rev-vdW-DF2 gives AsH3 adsorbed on bare TiN(111), ending in Ti (coverage 1.08 per nm², intact) (remark: at best metastable, as a reacted form is lower in r2SCAN+rVV10) a shortest As_ads–Ti_surf bond distance of 2.62 angstrom.

r2SCAN+rVV10 gives a single adsorbed titanium atom on (110)-oriented tantalum strained 1.5% in biaxial tension (remark: functionals disagree on its spin) a shortest distance to an Ta atom at the transition state of the lowest-barrier hop of 2.61 angstrom, a height above the topmost atom of the clean surface at the saddle point of the lowest-barrier hop of 2.06 angstrom, a q_Bader at the saddle point of the easiest hop of 0.53 e and a magnitude of the adatom's Hirshfeld magnetic moment (spin only) at the easiest hop's transition state of 1.72 μ_B.

rev-vdW-DF2 predicts that H loss from adsorbed Ni(CH₂CHCH₂)₂ to give Ni(CH₂CHCH₂)(CH₂CHCH)* and H* on Al/Ni-terminated NiAl(110) with 12.8 atoms/nm² of predeposited Al (0.94 nm² surface supercell) (remark: this method missed its lab check on clean surfaces' barriers; the surface itself rearranges) has a forward barrier Ea,fwd, referenced to the adsorbed reactant of 0.97 eV and an apparent activation barrier, referenced to the gas-phase reactant of -1.02 eV.

LAK on r2SCAN geometries gives an O atom (bonded to 3 In; 2.81 Å from the defect) at interstitial H (charge -1; as H on metal; nearest metals In at 1.8 Å, In at 2.1 Å, In at 2.8 Å, In at 2.9 Å and In at 3.5 Å) in amorphous In-Ga oxide (In:Ga = 3:1) (remark: such values missed their lab check; a learned potential made the glass; usually not the lowest form at this charge) a ¹⁷O C_Q of 5.26 MHz.

PBEsol on HSE06 geometries gives a substitutional Ir impurity at the Si site in alpha-quartz SiO₂ (charge -1, spin 1, about C2 symmetry, nucleus: Si with 4 O at 1.60 to 1.63 Å, 3.03 Å from the atom with the most spin, mean of 2 alike) (remark: the isotropic part lacks core polarization) an isotropic ²⁹Si hyperfine parameter A_iso of -1.19 MHz and a ²⁹Si anisotropic hyperfine parameter b (with A∥ = a + 2b) of -0.84 MHz.

HISS predicts that defect complex of an oxygen vacancy and an added nitrogen atom near the a-Al₂O₃/a-InGaZnO₄ heterointerface (within non-crystalline Al₂O₃, 5.1 Å from interface no. 2) (remark: one site in one model; shallow levels aren't counted; the defect moves or rebonds away from this site; a nearby site is lower; a lower state of another sort isn't counted; includes a wider rearrangement of the stack; a more oxidized form may be more stable) has a q(EF = E_VBM), a-InGaZnO₄ of 5 e.

RPBE ΔSCF on r2SCAN+rVV10 geometries gives an O atom (bonded to 3 Cu of the surface) of the adsorbed product of the step OH* → O* + H* (earlier: OH is adsorbed alone) on uncovered (111) face of copper (at a coverage of 1.14/nm²) (remark: not checked against measurements; the product may have lower forms) an EB(O 1s) + Φ(adsorbate-free surface) − EB(O 1s of O bonded to 2 H in gas-phase H₂O) of -6.50 eV.

HISS gives a substitutional P impurity at the S site in sphalerite (ZnS) (net spin moment: 0 μB for charge +1, 1 μB for charge 0) (remark: a lower electronic state was found; one vibration describes it poorly; such barriers missed their lab check, and real ones can be far lower) a classical barrier to hole trapping by the defect in charge state 0, from configuration-coordinate curves of 0.17 eV.

rev-vdW-DF2 on r2SCAN+rVV10 geometries predicts that one Ar atom in amorphous Ga2O3 (remark: not checked against measurements; a learned potential made the glass; in some cells a lower path may be missing, or the top is approximate, as no saddle converged, or one of the path's saddles is unconfirmed, so the barrier may be too low, or what the saddle joins is unconfirmed) has an energy barrier for permeation from the gas phase to the highest saddle point on the most favourable path through the glass, median across 5 simulation cells of 4.16 eV and a 5-cell median of the bottleneck energy on the easiest diffusion path through the glass, relative to the most stable site of 3.34 eV.

r2SCAN meta-GGA predicts that vacancy-mediated migration of Re in hafnium boride HfB₂ (P6/mmm, #191) (on the Hf sublattice, in a pair with one Hf vacancy) has a Bader charge of Re in the lowest-energy configuration of 0.56 e, a m_Re, lowest-energy state of 0 μ_B, a ground-state relaxation volume of -8.9 Å^3, a shortest Re-B distance in the lowest-energy state of 2.44 angstrom and a shortest Re-Hf distance in the lowest-energy state of 3.09 angstrom.

r2SCAN with semicore states predicts that an O atom (bonded to 2 Ga and 1 Zn at 1.82 to 2.01 Å) (the lower in coupling of 2 such) in amorphous Ga-Zn oxide (Ga:Zn = 2:1) (defect-free, quenched sample 7) (remark: such values missed their lab check; a learned potential made the glass) has a ¹⁷O C_Q of -3.71 MHz.

DLPNO-CCSD(T)/CBS//B3LYP-D4 plus ωB97M-V/SMD solvation gives F⁻-induced Si–O bond scission in the SiO₂ model cluster Si(OH)₂F-OSi(OH)₃ in water (no extra explicit H2O, [etchant] = 1 M, associative mechanism) (remark: this method missed its lab check; with so few waters the barrier may be far off) a ΔG‡ at 25 °C (maximum rise in G from the reactants or any prior minimum) of 66.1 kJ mol⁻¹ and a log₁₀(k_TST/s⁻¹) per bond (25 °C, [etchant] = 1 M) of 1.2.

r2SCAN meta-GGA gives Si substituting for Mo at the coincidence interface of tetragonal MoSi₂(110) with β-Si₃N₄(0001) (in place of the most compressed Mo, antisite density 1 per 0.53 nm², commensurate at 3:1 surface cells, rotated through 29.9°, Si₃N₄ lattice strained by 3.1% and 2.8%) (remark: not checked against measurements; an idealized interface, with no sites tried inside the Si3N4; the two sides sheared, so it depends on the coverage) a solute segregation energy, referenced to a substitutional site in bulk MoSi₂ (negative values favour segregation) of -4.42 eV.

r2SCAN on HSE06 geometries predicts that a substitutional N impurity at the O site neighboring an Al vacancy in theta-Al₂O₃ (charge -3, spin 1/2, on the Al site with 4 O at a mean 1.77 Å and the O site with 3 Al at a mean 1.83 Å, about Cs symmetry, nucleus: Al with 6 O at 1.80 to 2.08 Å, part of the defect, 6.52 Å from the atom with the most spin) (remark: the isotropic part lacks core polarization) has an isotropic component of the aluminum-27 hyperfine interaction of 0.00 MHz and a ²⁷Al anisotropic hyperfine constant b (A∥ = a + 2b) of 0.07 MHz.

binary-encounter-Bethe (BEB) theory on Hartree-Fock orbitals with an ωB97M-V threshold gives gaseous B(NH2)(NHtBu)2 (name: aminobis(tert-butylamino)borane) (remark: not checked against measurements) a ⟨σ_ion v⟩ for Maxwellian electrons at kT_e = 2 eV of 6.8e-16 m³/s, a ⟨σ_ion v⟩ for Maxwellian electrons at kT_e = 3 eV of 5.1e-15 m³/s, a ⟨σ_ion v⟩ for Maxwellian electrons at kT_e = 5 eV of 3.4e-14 m³/s and a ⟨σ_ion v⟩ for Maxwellian electrons at kT_e = 10 eV of 1.9e-13 m³/s.

r2SCAN meta-GGA predicts that an O atom (bonded to 2 Ga and 2 Zn; 3.09 Å from the defect) at interstitial H (charge -1; as H on metal; nearest metals Zn at 1.7 Å, Ga at 1.7 Å, Zn at 2.5 Å, Zn at 2.9 Å and Zn at 3.1 Å) in amorphous oxide with a metal composition of In:Ga:Zn = 1:3:6 (remark: not checked against measurements; a learned potential made the glass; usually not the lowest form at this charge; without the cell's charged background, about 0.2 eV higher per unit of positive charge; with the core hole its sign may differ) has an O 1s binding energy shift in the initial-state approximation, relative to the O mean in the pristine film of 0.45 eV and an initial-state contribution to the O 1s binding energy shift, referenced to the same atom with no defect present of -0.20 eV.